First-principles data

Formula & Space group & Method & Result \\
\hline
LaNiRhSbP & P4/nmm & r²SCAN & number of electrons in occupied 3p states per P atom 3.6; phosphorus 3p band centre (filled states only, Fermi level at zero) -4.20 eV \\
Zr2O(AsO4)2 & Cmce & r²SCAN & number of electrons in occupied 2p states per O atom 4.9; DOS-weighted average of E − E_VBM over occupied O 2p states -2.19 eV \\
C14H8N4S6 & P-1, no. 2 & r2SCAN+rVV10 & number of electrons in occupied 3p states per S atom 3.8; DOS-weighted average of E − E_VBM over occupied S 3p states -4.73 eV \\
LaBi7Ti6O24 & P1 & r²SCAN & number of electrons in occupied 6p states per Bi atom 1.3; DOS-weighted average of E − E_VBM over occupied Bi 6p states -3.64 eV; number of electrons in occupied 3d states per Ti atom 2.0; DOS-weighted average of E − E_VBM over occupied Ti 3d states -3.19 eV; number of electrons in occupied 2p states per O atom 4.9; DOS-weighted average of E − E_VBM over occupied O 2p states -2.47 eV \\
CuSrSb2 & P4/nmm, no. 129 & r2SCAN+rVV10 & number of electrons in occupied 3d states per Cu atom 9.8; copper 3d band centre (filled states only, Fermi level at zero) -3.15 eV; number of electrons in occupied 5s states per Sb atom 1.8; antimony 5s band centre (filled states only, Fermi level at zero) -9.16 eV; number of electrons in occupied 5p states per Sb atom 4.0; antimony 5p band centre (filled states only, Fermi level at zero) -2.46 eV \\
Pt4Gd3 & R-3, no. 148 & r²SCAN & number of electrons in occupied 5d states per Gd atom 2.0; gadolinium 5d band centre (filled states only, Fermi level at zero) -3.19 eV; number of electrons in occupied 4f states per Gd atom 7.1; gadolinium 4f band centre (filled states only, Fermi level at zero) -5.17 eV; number of electrons in occupied 5d states per Pt atom 9.0; platinum 5d band centre (filled states only, Fermi level at zero) -3.23 eV \\
EuRbSiS4 & P2_12_12_1, no. 19 & r2SCAN+rVV10 & number of electrons in occupied 4p states per Rb atom 6.0; rubidium 4p band centre (filled states only, Fermi level at zero) -10.03 eV; number of electrons in occupied 5d states per Eu atom 1.7; number of electrons in occupied 4f states per Eu atom 6.4; europium 4f band centre (filled states only, Fermi level at zero) -1.04 eV; number of electrons in occupied 3p states per Si atom 2.2 \\
EuTa6O16 & Amm2 & r²SCAN & number of electrons in occupied 2p states per O atom 4.9; oxygen 2p band centre (filled states only, Fermi level at zero) -5.74 eV \\
Sn3CoSc3 & C2/m, no. 12 & r²SCAN & number of electrons in occupied 5p states per Sn atom 3.2; tin 5p band centre (filled states only, Fermi level at zero) -2.80 eV \\
Pd8P2Te & C2/m & r²SCAN & number of electrons in occupied 5p states per Te atom 4.0; tellurium 5p band centre (filled states only, Fermi level at zero) -4.84 eV \\
Al2SrBa2Ge2 & Immm, no. 71 & r²SCAN & number of electrons in occupied 4p states per Ge atom 3.8; germanium 4p band centre (filled states only, Fermi level at zero) -2.00 eV \\
GaZn2IrBa & P4/mmm, no. 123 & r²SCAN & number of electrons in occupied 4s states per Ga atom 1.5; gallium 4s band centre (filled states only, Fermi level at zero) -6.54 eV; number of electrons in occupied 4p states per Ga atom 2.7; gallium 4p band centre (filled states only, Fermi level at zero) -2.81 eV \\